Ti2AlC [P63/mmc, no. 194], phosphorus at an interstitial site, P at its preferred site, with 3 Al and 6 Ti in its coordination shell by r2SCAN -> energy quantum of the softest of the three localised phosphorus vibrations with the host held fixed 25 meV, second-lowest of the three local vibrational mode energies of P (host atoms fixed) 42 meV, ħω_max of the three P modes (fixed host) 42 meV
gaseous nBuOH, name: 1-butanol by binary-encounter-Bethe (BEB) theory on G0W0 levels//ωB97X-D3(BJ) (remark: this method missed its lab check) -> total electron ionization (EI) cross-section maximum 13.7 Å²
gaseous GaCl2(StBu), name: (tert-butanethiolato)dichlorogallium by binary-encounter-Bethe (BEB) theory on G0W0 levels//ωB97X-D3(BJ) (remark: this method missed its lab check) -> total electron ionization (EI) cross-section maximum 24.4 Å²
GaSb (F-43m) with Si on 1.56% of the Ga sites (2.7×10²⁰ cm⁻³), periodic array of neutral dopants, at the undoped r2SCAN+rVV10 lattice, no spin-orbit coupling by TASK on r2SCAN geometries (remark: not checked against measurements; the sampled k-points may miss some valleys) -> Fermi energy E_F above the conduction-band minimum (CBM) 0.468 eV